Computed values

According to r²SCAN, the (110) facet of LaSi$_{2}$ [#131] has a specific surface energy of 0.8 J m⁻².
According to r²SCAN, the (001) facet of Hf$_{3}$N$_{4}$ [#63] (remark: may be polar) has a specific surface energy of 1.9 J m⁻².
At the r²SCAN level, the (111) facet of K$_{2}$Pd$_{6}$Si [#225] shows a specific surface energy of 0.7 J m⁻².
At the r²SCAN level, the (021) facet of ordered HfGa$_{0.5}$Al$_{0.5}$ [#14] shows a specific surface energy of 1.8 J m⁻².
At the r²SCAN level, the (101) facet of SrAs$_{2}$O$_{4}$ [#14] shows a specific surface energy of 0.1 J m⁻².
At the r²SCAN level, the (1-31) facet of Ti$_{2}$ON$_{2}$ [#1] shows a specific surface energy of 1.2 J m⁻².
According to r²SCAN, the (210) facet of eta carbide (Fe$_{2}$C) has a specific surface energy of 2.1 J m⁻².
At the r²SCAN level, the (106) surface of BaSr2AgCdS3F3 [P-4m2] (remark: may be polar) shows a specific surface energy of 0.6 J m⁻².
At the r²SCAN level, the (10-1) facet of PbO [#15] shows a specific surface energy of 0.2 J m⁻².
At the r²SCAN level, the (100) facet of Cu$_{6}$Zn$_{7}$Al$_{4}$Se$_{16}$ [#1] shows a specific surface energy of 0.4 J m⁻².
According to r²SCAN, the (001) facet of Zr$_{2}$VMnGe$_{2}$ [#115] has a specific surface energy of 1.9 J m⁻².
At the r2SCAN+rVV10 level, the (112) facet of ordered Ge$_{0.5}$Si$_{0.5}$ [#62] shows a specific surface energy of 1.4 J m⁻².
At the r²SCAN level, the (100) facet of Sc$_{3}$HfCu$_{8}$ [#123] shows a specific surface energy of 1.5 J m⁻².
According to r²SCAN, the (31-1) facet of Zn$_{24}$Be$_{3}$S$_{26}$ [#8] has a specific surface energy of 0.5 J m⁻².
At the r²SCAN level, the (100) surface of CaTiTeO6 [P21/c] shows a specific surface energy of 1.1 J m⁻².
According to r²SCAN, the (101) facet of TlAgMgHgSe$_{4}$ [#82] has a specific surface energy of 0.4 J m⁻².
According to r²SCAN, the (114) facet of Pt$_{5}$Cu [#139] has a specific surface energy of 1.8 J m⁻².
At the r2SCAN+rVV10 level, the (100) facet of half-Heusler ScRhTe shows a specific surface energy of 1.4 J m⁻².
According to r²SCAN, the (101) facet of Ni$_{16}$Ge$_{14}$BAs [#6] (spin-unpolarized) has a specific surface energy of 1.4 J m⁻².
At the r²SCAN level, the (110) facet of BiTa$_{8}$Nb$_{7}$O$_{40}$ [#8] (remark: may be polar) shows a specific surface energy of 0.8 J m⁻².
At the r²SCAN level, the (111) surface of Ca3Pt2 [P4/mbm] shows a specific surface energy of 0.9 J m⁻².
According to r²SCAN, the (0001) surface of Tl [P63/mmc] has a specific surface energy of 0.4 J m⁻². Experiment gives Tl (phase not stated) a mean surface energy of 0.562 J/m² (545 K, in vacuum or argon).
According to r²SCAN, the (001) surface of Ni5B3 [I4/mcm] (no spin) has a specific surface energy of 2.3 J m⁻².
According to r²SCAN, the (10-11) facet of MgSnTaS$_{6}$ [#149] (remark: perhaps lowered by a distortion) has a specific surface energy of 0.1 J m⁻².
At the r²SCAN level, the (3-2-12) facet of Cu$_{3}$HfTa$_{3}$O$_{12}$ [#148] (remark: perhaps lowered by a distortion) shows a specific surface energy of 0.3 J m⁻².
According to r²SCAN, HfNbO3N(111) surface [P21] has a specific surface energy of 1.4 J m⁻².
At the r²SCAN level, the (10-11) surface of BiGeTaO6 [P312] shows a specific surface energy of 0.8 J m⁻².
According to r²SCAN, the (01-12) facet of Mg$_{3}$Al$_{14}$O$_{24}$ [#164] (remark: may be polar) has a specific surface energy of 1.6 J m⁻².
At the r²SCAN level, the (001) surface of CsCu2PaSe4 [C2/m] shows a specific surface energy of 0.2 J m⁻².
At the r²SCAN level, the (101) facet of SrCaBiTaO$_{6}$ [#4] shows a specific surface energy of 0.7 J m⁻².
According to r2SCAN+rVV10, the (010) facet of Rb$_{2}$Co$_{3}$Ga$_{13}$ [#63] (spin-unpolarized) has a specific surface energy of 0.4 J m⁻².
At the r2SCAN+rVV10 level, the (10-12) facet of W(N$_{3}$)$_{6}$ [#147] (remark: perhaps lowered by a distortion) shows a specific surface energy of 0.1 J m⁻².